Calculated properties

Compound, Space group, Case, Theory, Remark, Result
CH2C(CH)CH2* → CH2C(C)CH2* + H* on Mo(111), -, -, r2SCAN+rVV10//rev-vdW-DF2, not checked against measurements, ΔE of reaction with adsorbates at infinite separation -0.56 eV
TaPbSe2, P-6m2, r2SCAN structure, DFT-HSE06, the lattice has imaginary phonons at 295 K in one or more functionals, ballistic conductance per unit area across the (0001) plane 0.149 ×10¹⁵ S/m²; ballistic conductance per unit area across the (10-10) plane 0.452 ×10¹⁵ S/m²; ballistic conductance per unit area across the (11-20) plane 0.434 ×10¹⁵ S/m²; ballistic conductance per unit area across the (10-11) plane 0.446 ×10¹⁵ S/m²
reaction CClBrI⁺(g) → CClI(g) + Br⁺(g), -, -, ωB97M-V//ωB97X-D3(BJ), not checked against measurements, fragmentation energy at 0 K 6.28 eV
gaseous bis(cyclopentadienyl)dihydridotungsten (WCp2H2), -, "W atom (bonded to 2 H and 10 C), isolated molecule", HSE06 ΔSCF on r2SCAN+rVV10 geometries, "its lab check passed, but lacked some of these elements; its calibration, in a metal, may not carry over; less sure for a transition metal in a compound", "W 4f7/2 ionization potential (IP, relative to vacuum, aligned to one experimental line) 37.24 eV"
short-circuited TiN(110)/wurtzite AlN(0001)/TiN(110) capacitor, -, "8 cation planes thick, rock-salt TiN strained to fit the film, abrupt single-domain model", TASK on r2SCAN+rVV10 geometries, the same calculation in HSE06 missed its lab check; the electrode is strained by up to 6.0%, n-type SBH (polarization away from the interface) 4.39 eV; electron barrier height for polarization directed toward the interface 2.83 eV; hole Schottky barrier height with polarization pointing away from the interface 1.58 eV; depth of the valence-band maximum below the electrode Fermi level (P toward the interface) 3.14 eV
intermediate in the aqueous cleavage of the Si-O bond of Si(CH3)3-OSi(OH)3 (a cluster model of a silylated oxide or low-k film) by F⁻ with NH4⁺, -, "3 further explicit waters, etchant at 1 mol/L, its parts already together, associative path; at this point: adduct", B3LYP-D4/C-PCM, -, Si-O bond distance (bond to the leaving group) 1.860 Å; new Si–F bond length 1.952 Å; angle subtended at the central atom by the added group and the leaving group 174 °
gas-phase silylation reaction InF3 + Si2H6 → In(SiH3)F2 + SiH3F, -, -, PBE0-D3(BJ)//ωB97X-D3(BJ), not checked against measurements, enthalpy change of the reaction at 298 K -141.8 kJ mol⁻¹
[Fe(NH3)(H2O)5]²⁺ = [Fe(NH3)(OH)(H2O)3]⁺ + H2O + H⁺ (aqueous), -, -, r2SCAN-D4/SMD//B3LYP-D4 with 12 explicit outer waters, the same calculation in ωB97M-V/SMD missed its lab check; the method's mean absolute error on like measurements is 2.6 log units, negative base-10 logarithm of the acid dissociation constant at 25 °C 5.6
gas-phase dissociative ionization e⁻ + BH2(NHtBu) → BH2⁺ + NHtBu + 2 e⁻, -, -, PBE0-D3(BJ)//ωB97X-D3(BJ), not checked against measurements, 0 K thermochemical limit for the reaction 14.15 eV
interface between two C11b MoSi2(110) slabs with an interlayer of 7.1 B atoms per nm², -, "listed from the bottom up, close-packed rows parallel", LAK + Landauer transport, "the same calculation in r2SCAN missed its lab check on sharp joins of pure metals; an idealized interface; sensitive to the cell, as the crystal has few channels; a lower structure may exist", "ASR (area-specific resistance) 5.24 fΩ m²; ⟨R⟩, average electron reflection probability 35.3 %; ballistic Landauer conductance per unit area 0.06739 ×10¹⁵ S/m²"
"Si0.5Ge0.5(100), with OH on each dimer's Si and H on its Ge, on alternate sides of the row", -, "surface O atom (bonded to 2 H; accepting an H bond from O, donating an H bond to O; 0.4 Å above the adsorbate-free surface's top heavy atom) beside reacted H2O2 (split into O (on Si), OH (on Si) and H2O (with OH from the slab, with no bond to the surface)), coverage 0.82 per nm²", HSE06 ΔSCF on r2SCAN+rVV10 geometries, one random arrangement of the alloy; other products may be lower, "O 1s binding energy (referenced to the vacuum level of the adsorbate-free surface, calibrated to one measured line) 537.58 eV"
BN, F-43m, "migration of the carbon interstitial, path: the lowest for long-range travel, charge +2", DFT-HSE06, not checked against measurements, "minimum eigenvalue of ΔPij = Pij(saddle) − ⟨Pij(ground state)⟩, averaged over orientations, P being the elastic dipole tensor (positive for expansion) -12.0 eV; intermediate principal component of the activation elastic dipole, saddle point minus orientation-averaged ground state (positive if it expands the crystal) -3.8 eV; largest principal value of the saddle-point elastic dipole tensor relative to the orientationally averaged ground-state dipole tensor (positive for lattice expansion) 18.9 eV"